{"formula": "BeP2", "sg": "C2/c", "case": "Te substituting for P (site 1 of 5), 1 in 16", "xc": "r²SCAN", "substitution energy [eV]": 1.86}
{"formula": "rhombohedral ordered Cs₀.₂₅Rb₀.₇₅GdSe₂", "sg": "R3̄m, rhombohedral", "xc": "PET-OMat-S (machine-learned potential)", "elastic stiffness coefficient c44 [GPa]": 19.17, "highest Γ-point phonon frequency of the simulation cell [1/cm]": 160.3, "formation energy referenced to the R3̄m phases of RbGdSe₂ and CsGdSe₂ [meV/atom]": 3.571, "Voigt-Reuss-Hill Poisson ratio ν_VRH": 0.255, "polycrystalline longitudinal elastic wave velocity v_l [km/s]": 3.387, "transverse wave speed c_T in a polycrystalline solid [km/s]": 1.943}
{"formula": "RbCl2", "sg": "I4/mmm", "xc": "HSE06", "lattice parameter along the a axis [Å]": 4.628, "c [Å]": 21.68, "theoretical density [g cm⁻³]": 2.236, "mean nearest-neighbour distance [Å]": 2.744, "smallest interatomic separation [Å]": 2.050}
{"formula": "tetragonal zirconium monosulfide", "sg": "I4₁md, tetragonal", "case": "titanium atom occupying a zirconium lattice site, 1 of 18 replaced", "xc": "evGW0@r2SCAN", "remark": "doubtful", "calculated gap between the highest occupied and lowest unoccupied levels [eV]": 0.124}